First-principles data

monoclinic Cd₃Zn₂STe₄ (Cm) by PET-OMat-S (machine-learned potential) -> shear modulus (Hill average) 17.30 GPa, Young's modulus (Hill average) 45.34 GPa, Poisson's ratio (Hill average) 0.310, longitudinal speed of sound in a polycrystal 3.425 km/s, transverse speed of sound in a polycrystal 1.796 km/s, elastic Debye temperature 189.8 K
trigonal BiGaSeO₆ (P312), on the lattice of BiGaTeO6 by GGA-PBEsol -> elastic constant C33 155.0 GPa, elastic constant C44 57.69 GPa, Poisson's ratio (Hill average) 0.277, longitudinal speed of sound in a polycrystal 5.345 km/s, transverse speed of sound in a polycrystal 2.968 km/s, elastic Debye temperature 419.9 K
hexagonal MgTiTe₂ (P6₃/mmc) by PBEsol+DMFT -> largest lasting moment of a d shell in the paramagnet 0.298 μB, largest instantaneous moment of a d shell 1.766 μB
rhombohedral Cs₃SbF₆ (R3) by r²SCAN (remark: doubtful) -> hole mass (harmonic mean over directions) 4.589 m_e
trigonal Mo₆PtNi₂ (P3̄m1) by GGA-PBEsol -> density 11.42 g/cm³, mean distance to the nearest neighbour 2.654 Å, lattice constant a 2.696 Å, lattice constant c 20.53 Å, mean distance from the Mo site to its 12 nearest neighbours 2.747 Å
monoclinic RuPd₂NiSi₄ (Pm) by AM05 (remark: doubtful: it includes the strain energy of another functional's geometry) -> energy of formation -0.63 eV per atom
tetragonal WRhNi₂ (I4/mmm) by r²SCAN -> volume 12.5 Å³ per atom
rhombohedral S (sulfur) (R3̄), at 1.5 GPa by rev-vdW-DF2 -> hole mass (harmonic mean over directions) 1.857 m_e
orthorhombic NaS (sodium disulfide) (Cmce), +0.75% shear strain between [100] and [010] by PET-OMAD-S (machine-learned potential) (remark: doubtful: it relaxed to a cell whose proportions differ from the given one's by over 8%) -> energy relative to the unstrained cell 0.056 meV/atom, shear stress 0.113 GPa
triclinic ZrSnPt₂Se₈ (P1) by OFR2 -> hole mass (harmonic mean over directions) 0.865 m_e
orthorhombic PtCo₂PdNi₄ (Pmmm), -0.5% uniaxial strain along [100] by GGA-PBEsol -> volume 11.6 Å³ per atom
tetragonal Zn₄MnSe₄Te (I4̄) by GGA-PBEsol -> lowest optical phonon at the zone centre (negative if imaginary) 65.42 cm⁻¹